DFT results

formula & symmetry & system & functional & remark & result \\
\hline
Pt$_2$CuIn & P4/mmm & - & r2SCAN+SOC & not checked against measurements & product ρλ of resistivity and mean free path (constant mean free path, along a) 19.2 ×10⁻¹⁶ Ω m²; product ρλ of resistivity and mean free path (constant mean free path, along c) 11.7 ×10⁻¹⁶ Ω m²; product ρλ of resistivity and mean free path (constant mean free path, averaged over directions) 15.8 ×10⁻¹⁶ Ω m² \\
Ag$_2$ScAl & Fm$\bar{3}$m & r2SCAN-optimized geometry & r²SCAN & - & product ρλ of resistivity and mean free path (constant mean free path) 14.2 ×10⁻¹⁶ Ω m² \\
TiIrGe & Pnma & r2SCAN-relaxed structure, b < a < c & r2SCAN+SOC & - & product ρλ of resistivity and mean free path (constant mean free path, along a) 24.7 ×10⁻¹⁶ Ω m²; product ρλ of resistivity and mean free path (constant mean free path, along b) 20.3 ×10⁻¹⁶ Ω m²; product ρλ of resistivity and mean free path (constant mean free path, along c) 13.5 ×10⁻¹⁶ Ω m²; product ρλ of resistivity and mean free path (constant mean free path, from the conductivity's mean over directions) 18.3 ×10⁻¹⁶ Ω m² \\
Sr$_3$Al$_2$Si$_2$ & Immm & crystal structure from r²SCAN, cell edges a, b, c in order of increasing length & LAK & - & product ρλ of resistivity and mean free path (constant mean free path, along a) 25.8 ×10⁻¹⁶ Ω m²; product ρλ of resistivity and mean free path (constant mean free path, along b) 36.9 ×10⁻¹⁶ Ω m²; product ρλ of resistivity and mean free path (constant mean free path, along c) 546 ×10⁻¹⁶ Ω m²; product ρλ of resistivity and mean free path (constant mean free path, from the conductivity's mean over directions) 44.3 ×10⁻¹⁶ Ω m² \\
Sc5Sn3 & P63/mcm & r2SCAN structure & HSE & - & product ρλ of resistivity and mean free path (constant mean free path, along a) 40.1 ×10⁻¹⁶ Ω m²; product ρλ of resistivity and mean free path (constant mean free path, along c) 31.7 ×10⁻¹⁶ Ω m²; product ρλ of resistivity and mean free path (constant mean free path, from the conductivity's mean over directions) 36.8 ×10⁻¹⁶ Ω m² \\
B1 scandium monoarsenide & - & r2SCAN-optimized geometry & LAK & - & product ρλ of resistivity and mean free path (constant mean free path) 57.2 ×10⁻¹⁶ Ω m² \\
Y$_4$PtGa$_{12}$ & Im$\bar{3}$m & r2SCAN-optimized geometry & r²SCAN & - & product ρλ of resistivity and mean free path (constant mean free path) 26.5 ×10⁻¹⁶ Ω m² \\
cubic perovskite BaNbO$_3$ & Pm$\bar{3}$m & r2SCAN-optimized geometry & r²SCAN & - & product ρλ of resistivity and mean free path (constant mean free path) 15.3 ×10⁻¹⁶ Ω m² \\
La2Ni5C3 & P4/mbm & r2SCAN structure & GGA-PBEsol & - & product ρλ of resistivity and mean free path (constant mean free path, along a) 68.9 ×10⁻¹⁶ Ω m²; product ρλ of resistivity and mean free path (constant mean free path, along c) 72.5 ×10⁻¹⁶ Ω m²; product ρλ of resistivity and mean free path (constant mean free path, from the conductivity's mean over directions) 70.1 ×10⁻¹⁶ Ω m² \\
YNi$_2$Ge$_2$ & I4/mmm & - & LAK & not checked against measurements & product ρλ of resistivity and mean free path (constant mean free path, along a) 12.3 ×10⁻¹⁶ Ω m²; product ρλ of resistivity and mean free path (constant mean free path, along c) 9.43 ×10⁻¹⁶ Ω m²; product ρλ of resistivity and mean free path (constant mean free path, averaged over directions) 11.2 ×10⁻¹⁶ Ω m² \\
YNiGa & Pnma & r2SCAN-relaxed structure, b < a < c & r²SCAN & - & product ρλ of resistivity and mean free path (constant mean free path, along a) 14.8 ×10⁻¹⁶ Ω m²; product ρλ of resistivity and mean free path (constant mean free path, along b) 12.9 ×10⁻¹⁶ Ω m²; product ρλ of resistivity and mean free path (constant mean free path, along c) 22.9 ×10⁻¹⁶ Ω m²; product ρλ of resistivity and mean free path (constant mean free path, from the conductivity's mean over directions) 15.9 ×10⁻¹⁶ Ω m² \\
HfPtGa & P$\bar{6}$2c & r2SCAN-optimized geometry & HSE & - & product ρλ of resistivity and mean free path (constant mean free path, along a) 88.7 ×10⁻¹⁶ Ω m²; product ρλ of resistivity and mean free path (constant mean free path, along c) 23.9 ×10⁻¹⁶ Ω m²; product ρλ of resistivity and mean free path (constant mean free path, from the conductivity's mean over directions) 46.6 ×10⁻¹⁶ Ω m² \\